{"compound": "La6AsTe3S2", "space_group": "C2/m", "system": "(010) surface, ending in La2TeS over La2AsTe", "method": "r2SCAN+rVV10", "work function [eV]": 2.45}
{"compound": "ZrSiO4", "space_group": "I41/amd", "system": "Al on Si's site next to interstitial H", "method": "HSE", "pairing energy (Fermi energy at the valence band edge, energy released on pairing) [eV]": 0.21, "pairing energy (Fermi energy at mid-gap, energy released on pairing) [eV]": 0.76, "pairing energy (Fermi level at the host's own trapped electron's level, energy released on pairing) [eV]": -0.19, "pairing energy (neutral pair from neutral constituents, energy released on pairing) [eV]": 5.97}
{"compound": "zircon-type CaCrO4", "system": "La_Ca, in the growth that favours it most", "method": "r2SCAN with HSE06 band edges", "remark": "further charges may be stable; Its formation energy is below zero at every Fermi level, so either the crystal takes up this defect in bulk, or a competing phase that would limit it isn't listed", "formation energy in the +1 charge state with the Fermi level at the valence band maximum [eV]": -2.88, "formation energy in the 0 charge state with the Fermi level at the valence band maximum [eV]": -0.25}
{"compound": "ZnTe", "space_group": "F-43m", "system": "Al migration by the interstitial mechanism, zinc-blende, charge +3", "method": "HSE", "remark": "In r2SCAN a form with the displaced host atom further from the guest, or the host further rearranged, lies up to 0.5 eV below the lowest compact form", "E_m (3D) [eV]": 0.97}
{"compound": "A15 Zr3Sn", "space_group": "Pm-3n", "system": "(110) surface, ending in Sn over Zr and, on the other side, ending in Zr over Zr and Zr", "method": "r²SCAN", "mean specific surface energy [J/m²]": 1.66, "azimuthally averaged mean surface stress (tensile > 0) [N/m]": 1.6}
{"compound": "Ba3Mn1.5V0.5O8", "space_group": "R-3m, no. 166", "system": "random solid solution", "method": "HSE", "calculated energy band gap [eV]": 3.52}
{"compound": "brannerite-type MnO6V2 (001)", "system": "outermost layer O, subsurface V", "method": "r2SCAN+U", "surface relaxation Δz of the outer O atoms (relative to the slab center, outward positive) [Å]": 0.13}
{"compound": "Rb2WCl6", "space_group": "C2/m", "system": "(001) surface, ending in RbCl3 over W, from the bulk band edges", "method": "r2SCAN+U+rVV10", "electron affinity [eV]": 4.38}